Al2SeS (P-6m2) (+2.4% biaxial strain in the (0001) plane, other dimensions held) was studied in HSE06@PBE, where its calculated minimum direct energy gap equals 2.776 eV. Within DFT-r2SCAN, a sheet of HfTiS2Se2 (-0.8% biaxial strain in its plane) is found to have a mean nearest-neighbor separation of 2.498 Å, a thickness d from the bottommost to the topmost atom of 3.132 Å, a minimum first-shell coordination distance d_min of Ti of 2.442 Å and a maximum first-shell bond length around titanium of 2.568 Å. Within DFT-PBEsol, stibiocolumbite (SbNbO₄) is found to have a total (electronic + ionic) dielectric constant of 67. Within HSE06@PBE, Ge2SeTe (Cm) (-0.75% uniaxial strain along [010]) is found to have a calculated band gap of 0.6 eV. Within Stillinger-Weber (force field), ordered Cd₀.₅Zn₀.₅S (P6₃mc) (-2% biaxial strain in the (10-10) plane) is found to have a strain energy of 8.676 meV/atom and an average in-plane stress (tensile positive) of -3.207 GPa. Pb2CGe (P-4m2) was studied in DFT-r2SCAN, where its cell volume per atom equals 25 Å³/atom. Li₂Ce (Fd3̄m) was studied in DFT-PBEsol, where its cell volume per atom equals 22 Å³/atom. Within DFT-r2SCAN, KScTi2O6 (Amm2) (remark: doubtful) is found to have an average electron effective mass of 2.12 m0. Sc2In2GaN5 (R3m) (-0.5% biaxial strain in the (0001) plane) was studied in DFT (LDA), where its calculated band gap equals 0.8 eV. Gd₂EuO₃ (Imm2) (+3% uniaxial strain along [100]) was studied in DFT-r2SCAN, where its calculated band gap equals 0.0 eV. Within DFT-PBE, Rb4PdPtC4 (C2/m) (remark: doubtful) is found to have a hole effective mass (harmonic mean over directions) of 0.523 m0. An isolated sheet of MgCuCl₄ was studied in DFT-PBE, where its largest local magnetic moment (spin contribution) equals 0.525 μB. Within MACE-MPA-0 (machine-learned potential), PtNiCu (P3m1) is found to have a lowest Γ-point phonon frequency excluding acoustic modes (imaginary reported as negative) of 80.85 cm⁻¹. AlB₃N₄ (Pmm2) (at 4.5 GPa) was studied in PBE+D3(BJ), where its calculated minimum direct energy gap equals 2.559 eV. Within DFT-PBEsol, Ge2HfTiO6 (Fm-3m) is found to have an average electron effective mass of 0.27 m0. Within DFT-PBEsol, YHfZr₃AlN₂ (P3m1) (at 10 GPa) is found to have a D(EF) of 0.552 states/eV per atom.